Calculated properties

bare Si(100), with buckled dimers (p(2×2)), band of the antisymmetric N-C stretch of CH3 bonded to N (mixed with the bend of CH bonded to two C and Hf; rock of CH3 bonded to N; the 3rd highest in wavenumber of 3 such; one mode per cell) at the reacting site after the step HfCp(NMe2)3 → Hf(C5H5)(NMe2)2* + NMe2*, 1.2 nm² cell / rev-vdW-DF2 (remark: the product may have lower forms) / harmonic normal-mode frequency: 1005 1/cm
the aqueous cleavage of the Sn-O bond of Sn(OH)3-OSn(OH)3 (a cluster model of SnO2) by water, 6 further explicit waters, in pure water, hydrolysis / r2SCAN-D4/SMD//B3LYP-D4 (remark: this method missed its lab check; a structure keeps a stray imaginary mode; the metal has fewer neighbors than in many solids, so may react far more easily than its film; the metal may hold too few waters; ωB97M-V's barriers on metals are below measured ones; forms with a further bridge, which can be much lower, were left out) / Gibbs free energy barrier at 25 °C (largest rise from the reactants or any preceding minimum): 57.0 kJ mol⁻¹ / log10 k (Eyring, per bond, k in s⁻¹, 25 °C, pure water): 2.8
transition state of the gas-phase protolysis Ru(acac)3 + HI → Ru(acac)2I + Hacac, doublet path; Hacac: acetylacetone (enol), acac: acetylacetonate / ωB97X-D3(BJ) / H-O distance (forming bond): 1.01 Å / MBO of the forming H–O bond: 0.79
hydroxylated (101) surface of α-cristobalite SiO$_2$, 4.9 OH nm⁻², all single silanols, reaction O-H* + FeCp2 → O-Fe(C5H5)* + CpH (first ligand exchange), surface cell area 1.63 nm² / r2SCAN+rVV10 / r(Fe-O), bond formed, in the product geometry: 1.84 Å
Ru(CO)$_4$* → Ru(CO)$_3$* + CO* on Al-terminated RuAl(100) with 1.9 CH$_3$CH(CH$_2$)CH$_3$ nm⁻² preadsorbed, 1.07 nm² surface supercell / r2SCAN+rVV10//rev-vdW-DF2 (remark: the same calculation in rev-vdW-DF2 missed its lab check on clean surfaces' barriers; the top lies below the separated reactants or products) / TS energy vs. gas-phase reactant: -3.30 eV / change in apparent activation energy relative to the clean surface, both measured from the gas phase: -0.16 eV
amorphous HfO2 on monolayer WS2, O atom (bonded to 3 Hf at 1.99 to 2.12 Å; 3.9 Å from the defect's centre; 3.3 Å into the amorphous HfO2 from the interface) at an O vacancy (charge +2; 2.1 Å into the amorphous HfO2 from the interface) in a stack / r2SCAN ΔSCF on HSE06+D3(BJ) geometries (remark: atoms' shifts narrowly missed their lab check; one small model of the interface; includes a wider rearrangement of the stack) / ΔE$_B$(O 1s) referenced to the average line position inside the a-HfO$_2$ layer without the defect: 0.83 eV
ScAl$_7$N$_8$ in No. 8, Pd$_{Al}$, atomically ordered alloy, substitution at the 2a Wyckoff site, 4 neighbouring N atoms, average site–N distance 1.91 Å / r2SCAN (remark: this charge state isn't settled) / Bader charge on Pd for defect charge state q = +1: 0.88 e / Bader charge on Pd for defect charge state q = 0: 0.71 e
bare (010) surface of NiSi (space group Pnma, b < a and b < c), surface Si atom (bonded to 4 Ni and Si, and to Zn of the adsorbate; 0.1 Å below the adsorbate-free surface's top heavy atom) beside intact adsorbed ZnEt2, surface concentration Γ = 0.44 nm⁻² / r2SCAN on r2SCAN+rVV10 geometries (remark: the thin slab distorts; the surface is metastable, as it has a lower form; at best metastable, as a reacted form is lower) / ground-state q$_{Bader}$(Si): 0.34 e / Bader charge of Si with the core hole (hole charge included): -0.45 e
adsorbate-free Rh(111) surface, ordered monolayer of the carboxylic acid C12H24O2 (R-COOH → RCOO* + ½ H2, R = undecyl), grafting density 5.36 molecules/nm², 1 per simulation cell / rev-vdW-DF2 (remark: this kind of calculation missed its lab check; such tilts were far too large) / polar angle of the tail axis measured from the substrate normal: 3 degrees
bare ruthenium (0001) substrate, band of the C-O stretch of O bonded to C and Ru (the higher in wavenumber of 2 such; one mode per cell) at the reacting site after the step W(CO)6 → W(CO)5* + CO*, 1.0 nm² supercell / rev-vdW-DF2 (remark: such values missed their lab check in r2SCAN+rVV10; the product may have lower forms) / harmonic normal-mode frequency: 1519 1/cm
amorphous In-Ga-Zn-O (In:Ga:Zn = 3:2:1), O atom (bonded to 2 In and 1 Ga; 2.91 Å from the defect) at an O vacancy holding one H (charge +1; as H on metal; the missing O was bonded to 2 In and 1 Ga; nearest metals Ga at 1.8 Å, In at 2.2 Å, In at 2.3 Å, In at 3.6 Å and Ga at 3.7 Å) / r2SCAN (remark: such values missed their lab check; a learned potential made the glass) / oxygen-17 quadrupolar coupling C_Q: 4.44 MHz / asymmetry parameter η of the electric field gradient tensor: 0.27
o-HfO$_2$ in No. 29, Mn$_{i}$ / HSE06 (remark: a lower state may be missing; less sure for a partly filled d or f shell; the host's gap may be too narrow; this method missed its lab check) / (−/2−) thermodynamic transition level above the valence band edge: 5.55 eV / (−/2−) thermodynamic transition level below the conduction band edge: 0.54 eV / (2−/3−) thermodynamic transition level above the valence band edge: 5.79 eV / (2−/3−) thermodynamic transition level below the conduction band edge: 0.31 eV
single In adatom at a close-packed step on vicinal Nb(110) / transition-state theory on RPBE with PBEsol's prefactor (remark: the same calculation in r2SCAN+rVV10 missed its lab check on barriers; the slab's magnetism may be an artefact; the prefactor is assumed, and may be tenfold off) / step-down rate per path via exchange with a step-edge atom at 25 °C: 2.4 s⁻¹ / step-down rate per path via exchange with a step-edge atom at 100 °C: 530 s⁻¹ / step-down rate per path via exchange with a step-edge atom at 250 °C: 250000 s⁻¹ / step-down rate per path via exchange with a step-edge atom at 400 °C: 7.7e+06 s⁻¹
amorphous InGaZnO$_4$ with a low mass density of 4.75 g cm⁻³, O atom (neighbours Zn at 2.03 Å (which has 5 O), In at 2.04 Å (4 O), In at 2.13 Å (5 O); 2.52 Å from the defect) at an O vacancy (charge +2; the missing O was bonded to 3 In; nearest metals In at 2.2 Å, In at 2.3 Å, In at 2.6 Å, Ga at 3.3 Å and Zn at 3.7 Å), 1 eV line broadening, absolute energy scale set by the measured peak of ZnO / LAK with a full core hole on r2SCAN geometries (remark: such values missed their lab check; a learned potential made the glass; includes a lasting rearrangement of the glass) / O K-edge XAS peak position (5th of 5 peaks): 543.0 eV
Ti on Mo's site in free-standing monolayer MoS2 (2H) under 2% biaxial compression / dielectric-dependent range-separated hybrid r2SCAN (remark: such values missed their lab check) / (+/0) thermodynamic transition level above the valence band edge: 0.26 eV / (+/0) thermodynamic transition level below the conduction band edge: 2.76 eV / ε(+1/0) − E$_{vac}$: -6.32 eV / (0/−) thermodynamic transition level above the valence band edge: 1.17 eV / (0/−) thermodynamic transition level below the conduction band edge: 1.85 eV / ε(0/-1) − E$_{vac}$: -5.41 eV
vapor-phase oxidative addition Ir(Me-amd)(CO) + CH$_3$CH$_2$I ⟶ Ir(Me-amd)(C$_2$H$_5$)I(CO), Me-amd: N,N'-dimethylacetamidinate / ωB97X-D3(BJ) / ΔS$_r$(T = 298 K, P = 1 bar): -193.9 J/(mol K) / change in zero-point energy on reaction: 5.0 kJ mol⁻¹
gaseous Si(iPr)4, name: tetraisopropylsilane / G0W0@ωB97X-D3(BJ)//ωB97X-D3(BJ) / binding energy of occupied level 7, counted from the highest, with levels of like energy grouped: 13.8 eV / binding energy of occupied level 8, counted from the highest, with levels of like energy grouped: 14.1 eV / binding energy of occupied level 9, counted from the highest, with levels of like energy grouped: 14.6 eV / binding energy of occupied level 10, counted from the highest, with levels of like energy grouped: 15.2 eV / binding energy of occupied level 11, counted from the highest, with levels of like energy grouped: 15.6 eV / binding energy of occupied level 12, counted from the highest, with levels of like energy grouped: 15.8 eV
Cp2MoH2_ads → CpMoH2_ads + Cp_ads on Mo(110) precovered with 11.4 nm⁻² of O, 1.75 nm² surface supercell / harmonic transition-state theory on optB88-vdW//rev-vdW-DF2 (remark: the same calculation in rev-vdW-DF2 missed its lab check on clean surfaces' barriers; the layer has a lower arrangement that the search missed; the barrier may be far too high, as the path may not begin at the reactant's lowest pose; the saddle has no imaginary mode on a rigid slab; the layer rearranges into a higher form than its reference, and a lower one may exist; may be too fast, as any rise to the separated fragments isn't counted) / log10(reaction probability per collision from the gas) at 300 °C, site blocking by the layer ignored: 0.0
a-InGaO (In:Ga = 3:1), O atom (bonded to 3 In; 2.53 Å from the defect) at an O vacancy holding two H (charge 0; as two H on metals; the missing O was bonded to 3 In and 1 Ga; nearest metals In at 2.1 Å, Ga at 2.2 Å, In at 2.3 Å, In at 2.4 Å and In at 3.3 Å) / r2SCAN (remark: such values missed their lab check; a learned potential made the glass) / oxygen-17 quadrupolar coupling C_Q: 5.99 MHz / asymmetry parameter η of the electric field gradient tensor: 0.31
formation of SiCl(CH$_3$)$_2$(N(CH$_3$)$_2$) and Si(CH$_3$)$_4$ by gas-phase ligand metathesis of Si(CH$_3$)$_3$(N(CH$_3$)$_2$) with SiCl(CH$_3$)$_3$ / ωB97X-D3(BJ) / entropy of the singlet transition state for step 1 of 2 relative to the separated reactants at 298 K and 1 bar: -182.1 J/(mol K) / zero-point energy contribution to the transition-state enthalpy relative to the separated reactants (singlet pathway, step 1 of 2): 3.9 kJ mol⁻¹
silicon (space group Fd-3m) substitutionally doped with beryllium to 7.7×10²⁰ atoms/cm³ (1.56 atomic percent), periodic neutral impurities, r2SCAN lattice of the undoped host, spin-orbit coupling neglected / r2SCAN (remark: not checked against measurements) / dopant-induced VB edge shift (host-core reference): 0.212 eV / spectral weight retained by the valence band edge: 91 % / VBM weight on Be: 5.2 % / dopant-induced CB edge shift (host-core reference): 0.101 eV / spectral weight retained by the conduction band edge: 99 % / fraction of the conduction band edge state on beryllium: 0.5 %
bare W(110), C atom (bonded to 3 H and N; C-N 1.44 Å; one of 4 alike) of intact adsorbed Sn(NMe2)4, coverage 0.88 per nm² / RPBE ΔSCF on r2SCAN+rVV10 geometries (remark: its lab check passed, but had no case like this; at best metastable, as a reacted form is lower) / C 1s binding energy (referenced to the Fermi level, calibrated to one measured line): 285.06 eV
HfZrO4 in Pc, W on Hf's site next to a vacancy of Hf, polar orthorhombic phase, Hf and Zr in alternate (001) planes, charge -1, spin 1/2, about C1 symmetry, nucleus: Hf with 7 O at 2.02 to 2.29 Å, 3.26 Å from the atom with the most spin / HSE06 (remark: this charge is never the stable one; the isotropic part lacks core polarization) / isotropic component of the ¹⁷⁷Hf hyperfine tensor: -2.70 MHz / axial part (A∥ − A$_{iso}$)/2 of the ¹⁷⁷Hf hyperfine tensor: -0.12 MHz
SiH2Cl2 adsorbed on bare InAs(110), coverage 0.64 per nm², reacted: split into SiH2Cl (on As) and Cl (on In), 1 Si-Cl bond opened / HSE06-D3//r2SCAN+rVV10 (remark: the same calculation in r2SCAN+rVV10 missed its lab check; other products may be lower) / adsorption energy of the reacted state relative to the gas-phase molecule (negative if exothermic): -0.94 eV
β-Ga$_2$O$_3$ in No. 12, nearest-neighbor V$_{O}$–S$_{O}$ pair, lowest formation energy configuration for each q / DD-r2SCAN (remark: the pair may not be bound; not checked against measurements) / min eig(P$_{ij}$), elastic dipole tensor, q = +4, E$_F$ − E$_{VBM}$ = 0 (positive for expansion): 9.0 eV / elastic dipole P$_{mid}$ (intermediate eigenvalue, positive for outward expansion of the crystal), charge +4, E$_F$ = VBM: 17.4 eV / maximum eigenvalue of the elastic dipole tensor P$_{ij}$ for q = +4 and E$_F$ = E$_{VBM}$ (positive = expansive): 35.0 eV
single Ru adatom on the Ta(110) surface alloy with 25 at.% Pb in the outermost layer / r2SCAN+rVV10 (remark: the added element's arrangement is assumed) / shortest adatom–Ta bond length at the global-minimum site: 2.45 Å / height h at the preferred adsorption site, above the top atom of the clean surface: 1.03 Å / Bader charge at the preferred adsorption site: -0.87 e / magnitude of the adatom's Hirshfeld magnetic moment (spin only) at the lowest-energy site: 0.00 μ_B
hexagonal La2O3 in P-3m1, Cu on La's site, charge +1, spin 1/2, about C1 symmetry, nucleus: O with 4 La at 2.37 to 2.45 Å, 2.92 Å from the atom with the most spin / PBEsol on HSE06 geometries (remark: a lower, rearranged state exists) / isotropic ¹⁷O HFCC: -2.83 MHz / ¹⁷O dipolar hyperfine coupling T (A∥ = a$_{iso}$ + 2T): -8.98 MHz / ¹⁷O quadrupole coupling constant: -1.22 MHz / N↑ − N↓ in the atom's Voronoi cell: 0.057 electrons
TiN(111) with a full layer of O on the sites of the next N layer and H on one O in three, band of the bend of OH bonded to three Ti (6 modes per cell) at the reacting site before the step O-H* + MoO2Cl2 → O-MoO2Cl* + HCl, 0.9 nm² supercell / rev-vdW-DF2 (remark: not checked against measurements; an idealized termination; less sure, as it couples to atoms that were held) / IR intensity per cell with the field normal to the surface: 0.3 km/mol
Br/Pd(111) with 5.1 Br atoms nm⁻² adsorbed on the originally clean surface, reaction 1/2 Br2(g) → Br(surface), surface unit cell of 0.79 nm² / rev-vdW-DF2//r2SCAN+rVV10 (remark: r2SCAN+rVV10 missed its lab check; its electronic state is in doubt; r2SCAN+rVV10's magnetism here may be an artefact) / ΔE$_r$ averaged over coverage from 0 to this value: -1.81 eV / interval-averaged reaction energy (coverage from 3.8/nm² to the current coverage): -1.71 eV
solid Ba(C5Me5)2(C4H13N3) (C4H13N3 has SMILES NCCNCCN), molecular crystal, space group C2/c, 4 formula units per primitive cell, an ordered model of a disordered crystal / PBE0-D4//rev-vdW-DF2 (remark: the same calculation in rev-vdW-DF2 missed its lab check on differences between like compounds) / sublimation enthalpy ΔH$_{sub}$ at 298 K: 143.1 kJ mol⁻¹
amorphous In-Zn oxide (In:Zn = 2:1), In atom (bonded to 5 O; 2.57 Å from the defect) at an O vacancy holding one H (charge +1; as H on metal; the missing O was bonded to 2 In and 1 Zn; nearest metals Zn at 1.8 Å, In at 2.1 Å, In at 2.6 Å, In at 3.7 Å and Zn at 3.8 Å) / r2SCAN (remark: not checked against measurements; a learned potential made the glass; includes a lasting rearrangement of the glass; without the cell's charged background, about 0.2 eV higher per unit of positive charge; with the core hole its sign may differ) / initial-state ΔBE(In 1s) vs. the In mean in the defect-free film: 0.42 eV / defect-induced initial-state shift in the In 1s binding energy of the same atom: 0.48 eV
chlorinated α-Al2O3(0001), with 5.1 terminal Cl and 5.1 bridging OH per nm², surface O atom (bonded to 3 Al, and to Si of the adsorbate; 2.6 Å below the adsorbate-free surface's top heavy atom) beside the adsorbed product of the step O-H* + SiH2(NEt2)2 → O-SiH2(NEt2)* + HNEt2, coverage 0.73 per nm² / r2SCAN+rVV10 (remark: the product may have lower forms) / shortest O–Al bond length: 1.82 Å / longest O–Al bond length: 2.19 Å / substrate–adsorbate bond distance d(O–Si): 1.92 Å